When tricarbonyl(trimethylenemethane)ruthenium adsorbed on a full inhibitor layer of (tert-butyl)(dimethylamino)dimethylsilane (bound by SiMe2(tBu)(NMe2) + H* → SiC6H15* + C2H7N; 2.1 per nm²) on amorphous SiO2 with 4.1 OH per nm² (1.45 nm² cell) is calculated with transition-state theory on rev-vdW-DF2//r²SCAN+rVV10 (remark: not checked against measurements; one patch of a glass that a learned potential made; the slab has a lower form; with estimated vibrations), the log10 k_des (k_des in s⁻¹) for desorption of the intact molecule at 150 °C is 12.0.